γ′-Ni3Al in Pm-3m by DFT (PBE) => density 7.43 g/cm³, energy above competing phases -48 meV/atom, cohesive energy 4.86 eV/atom, states at Fermi level 0.81 per eV per atom; vs experimental value: density 7.5 g/cm³, cohesive energy 4.62 eV per atom (L1_2)
α-NaAlO2 in R-3m by DFT (r2SCAN) => electronic permittivity by r2SCAN 2.78
sodium hydride (NaH) in Fm3̄m by DFT (r2SCAN) => binding energy of a hydrogen-like acceptor 530.29 meV, orbital radius of a hydrogen-like acceptor 1.8 Å, binding energy of a hydrogen-like donor 149.98 meV, orbital radius of a hydrogen-like donor 5.5 Å, static permittivity that screens a point charge 8.6
silver containing trace indium at 500 °C under an applied +0.6 GPa by our DFT code (LDA) (remark: positive pressure is hydrostatic tension) => solute-vacancy binding energy 0.119 eV, exchange barrier 0.512 eV, attempt frequency 2.07 THz, log10 of the solute's D in cm²/s -13.57
thorium titanate (ThTi₂O₆) in C2/m by r2SCAN+rVV10 => calculated band gap 3.4 eV
LuCo2Tl in Pmma by DFT (r2SCAN) => magnetic moment 0.0 μB per atom
niobium-doped WSe₂ with a dopant concentration of 10^20.7 cm⁻³, grown at 500 °C with anion share 0.6 and a hydrogen partial pressure of 10^0 bar by VASP (PBEsol with hybrid band edges) => log10 of the holes per cm³ 19.39, log10 of the solubility per cm³ 21.35, supersaturation -0.112 eV
NbTa₄C₅ in R3̄m by DFT (r2SCAN) => formation energy -0.7 eV per atom
HgMgNa₄F₈ in P1̄ by r2SCAN+rVV10 => formation energy -2.8 eV per atom
AlHO in P213 by DFT (r2SCAN) => formation energy -1.7 eV per atom
gallium mononitride (GaN) by DFT (r2SCAN) => density 6.11 g/cm³, energy above competing phases -645 meV/atom, cohesive energy 4.47 eV/atom; vs experimental value: density 6.15 g/cm³ (wurtzite, 300 K), cohesive energy 4.64 eV per atom (wurtzite)
CaAuAs in P63/mmc, (10-11) surface, another cut by DFT (PBE) => surface energy 0.7 J/m²
TiN on 1.9 nm HfO2 and 0.7 nm SiO2, oxygen plane with 3 N, contact plane with 2 Al and 2 Ga, second plane with 1 O by our DFT code (r2SCAN) => threshold voltage -0.586 V, channel charge 21.0 10¹²/cm², effective work function 3.62 eV
W₂VB₄ in Immm by DFT (r2SCAN) => formation energy -0.5 eV per atom
NiFeP in P6̄2m by DFT (r2SCAN) => density 7.37 g/cm³, energy above competing phases 48 meV/atom, cohesive energy 4.62 eV/atom, states at Fermi level 0.16 per eV per atom
MoSe2, doped with 10^18 cm⁻³ Nb, grown at 900 °C with anion share 1 by VASP (PBEsol with hybrid band edges) => log10 of the holes per cm³ 17.32, acceptor level 0.147 eV, log10 of the solubility per cm³ 20.33, supersaturation -0.931 eV
GaAs, doped with 10^19.25 cm⁻³ Zn, grown at 875 °C with anion share 0.5 and 10^−1 bar of hydrogen, annealed at 475 °C by VASP (PBEsol) (remark: in holes, at the solubility limit) => log10 of the doping limit per cm³ 20.70
Tl knocked out of InSb at −2.5% strain by DFT (PBEsol) => energy of the Frenkel pair 1.82 eV
TlEr₃(C₂O₄)₂(HPO₃)₄·8H₂O in P1 by DFT (r2SCAN) => volume 10 Å³ per atom
10 um, 1E16/cm3 doped 3C-Al₂GaInN₄ drift region by Golden-rule ionisation rates on PBE orbitals with energies corrected to HSE06 => holes' ionisation threshold 3.95 eV
GaSbO4 in P21/c by r2SCAN+rVV10 => formation energy -1.9 eV per atom
MoTaTiB₆ in P6̄m2 by DFT (r2SCAN) => density 8.20 g/cm³, cohesive energy 6.85 eV/atom, states at Fermi level 0.371 per eV per atom
Ni₃MgTb₃Li in Cm by DFT (PBEsol) => formation energy -0.2 eV per atom
CaNaAs in F4̄3m by r2SCAN+rVV10 => volume 27 Å³ per atom